{"compound": "BaLa2S4", "space_group": "Pnma", "method": "r²SCAN+rVV10", "Ba RMS displacement per axis at 0 K [Å]": 0.039, "La RMS displacement per axis at 0 K [Å]": 0.037, "S RMS displacement per axis at 0 K [Å]": 0.054}
{"compound": "fluorite-type CoSi2", "space_group": "Fm-3m", "method": "r2SCAN", "Co RMS displacement per axis at 0 K [Å]": 0.037, "Si RMS displacement per axis at 0 K [Å]": 0.046}
{"compound": "tetragonal AcOBr", "space_group": "P4/nmm", "method": "r2SCAN", "Ac RMS displacement per axis at 0 K [Å]": 0.030, "O RMS displacement per axis at 0 K [Å]": 0.058, "Br RMS displacement per axis at 0 K [Å]": 0.048}
{"compound": "hexagonal Li3Sb", "method": "r2SCAN", "Li RMS displacement per axis at 0 K [Å]": 0.102, "Sb RMS displacement per axis at 0 K [Å]": 0.041}
{"compound": "orthorhombic Li2ZnCl4", "space_group": "Pnma", "method": "r2SCAN", "Li RMS displacement per axis at 0 K [Å]": 0.111, "Zn RMS displacement per axis at 0 K [Å]": 0.053, "Cl RMS displacement per axis at 0 K [Å]": 0.062}
{"compound": "Pr2O2Te", "space_group": "I4/mmm", "method": "r2SCAN", "Pr RMS displacement per axis at 0 K [Å]": 0.033, "O RMS displacement per axis at 0 K [Å]": 0.055, "Te RMS displacement per axis at 0 K [Å]": 0.042}
{"compound": "monoclinic SrNiPuO6", "space_group": "C2/c", "method": "r²SCAN+U", "Sr RMS displacement per axis at 0 K [Å]": 0.042, "Ni RMS displacement per axis at 0 K [Å]": 0.039, "Pu RMS displacement per axis at 0 K [Å]": 0.027, "O RMS displacement per axis at 0 K [Å]": 0.060}
{"compound": "orthorhombic Ag2SeO4", "space_group": "Fddd", "method": "r2SCAN", "Ag RMS displacement per axis at 0 K [Å]": 0.052, "Se RMS displacement per axis at 0 K [Å]": 0.043, "O RMS displacement per axis at 0 K [Å]": 0.074}